hexagonal GaN, vacant Ga site paired with H at an interstitial site, charge -1, spin 1/2, about C1 symmetry, nucleus: Ga with 4 N at 1.92 to 1.95 Å, 1.94 Å from the atom with the most spin by r²SCAN on HSE06 geometries (remark: the sign means little, as η is near 1) -> quadrupole coupling eQVzz/h of ⁶⁹Ga 9.83 MHz